At the AMSET without the carriers' screening of phonons (r2SCAN's bands fitted to HSE06's, with spin-orbit coupling) level, MgHg2Cd2Te5 (space group I-4m2) shows an AMSET-calculated electron mobility μe at 600 K of 252 cm²/Vs, a peak n-type thermoelectric power factor S²σ at 600 K from AMSET of 3.7 μW/(cm K²), an AMSET-predicted Seebeck coefficient α at 600 K for 10¹⁹ cm⁻³ electron doping of -113 μV K⁻¹, a maximum n-type thermoelectric figure of merit at 600 K for an assumed κL of 0.19, an AMSET electron mobility along the second-best axis at 600 K of 269 cm²/Vs and an inverse electron lifetime due to polar phonons in the impurity-free crystal at 600 K of 64.8 per ps.
According to AMSET without the carriers' screening of phonons (r2SCAN's bands fitted to HSE06's, with spin-orbit coupling), chalcopyrite copper aluminum disulfide has an AMSET-calculated electron mobility μe at 600 K of 64 cm²/Vs, a peak n-type thermoelectric power factor S²σ at 600 K from AMSET of 23.2 μW/(cm K²), an AMSET-predicted Seebeck coefficient α at 600 K for 10¹⁹ cm⁻³ electron doping of -358 μV K⁻¹, a maximum n-type thermoelectric figure of merit at 600 K for an assumed κL of 0.71, an AMSET electron mobility along the second-best axis at 600 K of 70 cm²/Vs and an inverse electron lifetime due to polar phonons in the impurity-free crystal at 600 K of 61.9 per ps.